B19 TiPd in Pmma by HSE06 hybrid DFT => lowest zone-centre optic mode frequency (negative when imaginary) 81.85 1/cm
CaFeO2 in C2/m by r2SCAN+rVV10 => density of states within about 0.4 eV of the Fermi energy 0.304 states/eV per atom, spin polarisation in the vicinity of the Fermi level -66.41 %, largest atomic spin magnetic moment 3.261 μB
stannite-type Cu2ZnGeSe4, -1.2% uniaxial strain along [100] by DFT-LDA => total energy per atom referenced to zero strain 0.491 meV per atom, axial stress under uniaxial loading (tensile positive) -0.621 GPa
C1 Te1 in P213 by HISS => computed band gap 0.0 eV
As1 Pd1 Rh1 in F-43m by vdW-DF3-opt1 => c44 48.43 GPa, νH 0.452
ZnS in R3m, on the lattice of ZnSe by r2SCAN0 => computed Eg (direct) 3.700 eV [experiment: unstrained ZnS (zincblende, F-43m): band gap = 3.66 eV (300 K, direct)]
Mn3Ga2Al in Cmmm by r2SCAN+rVV10 => total magnetic moment per atom 1.4 Bohr magnetons per atom
Bi1 P1 S1 Te2 in P2/m by HSE06+D3(BJ) (remark: doubtful: the gap is so narrow that the bands may be inverted) => directionally averaged hole effective mass (harmonic mean) 0.114 mₑ
Al4 Ni1 Pb1 in P4/mmm by PBEsol+DMFT => computed band gap 0.0 eV
M'-YTaO4 in P2/c by r2SCAN meta-GGA => static εr 16
Cu7 Ir1 in P4/mmm by N12 => atomic volume 12 Å³ per atom
Al5 Ir1 in Pmmm, +0.8% biaxial strain in the (010) plane by HISS (remark: without LO-TO splitting) => top zone-centre optical mode 412 1/cm
Sc3RuAg2 in P4/mmm by HSE06 hybrid DFT (remark: doubtful: it includes the strain energy of another functional's geometry) => enthalpy of formation -0.5 eV atom⁻¹
Al1 Sb1, -1.5% biaxial strain in the (110) plane by DFT (PBEsol) => lowest zone-centre optic mode frequency (negative when imaginary) 317.0 1/cm, mean electronic dielectric constant ε∞ 11.85, mean long-wavelength refractive index 3.442 [experiment: unstrained Al1 Sb1 (F-43m): refractive index = 3.1 (at 10000 nm, 300 K, transmission and reflectance); unstrained Al1 Sb1 (cubic, F-43m): electronic permittivity = 10.2]
Ta2 Ti1 W1 in P4/mmm by RPA@r2SCAN => enthalpy of formation 0.0 eV atom⁻¹
CsK2InCl6 in R3 by SG4 => mean electronic dielectric constant ε∞ 2.491, mean long-wavelength refractive index 1.578, birefringence (ne − no) -0.005